Simulation summary

Compound	System	Functional	Remark	Initial-state ΔBE(In 1s) vs. the In mean in the defect-free film [eV]	In 1s binding energy shift in the initial-state approximation, relative to the same atom without the defect [eV]
amorphous 3:2:1 indium-gallium-zinc oxide	In atom (bonded to 5 O; 3.91 Å from the defect) at an O vacancy holding two H (charge 0; as two H on metals; the missing O was bonded to 1 In, 1 Ga and 1 Zn; nearest metals Ga at 1.8 Å, Zn at 1.9 Å, In at 2.2 Å, Ga at 3.2 Å and Ga at 3.5 Å)	DFT-r2SCAN	not checked against measurements; a learned potential made the glass; with the core hole its sign may differ	0.35	0.23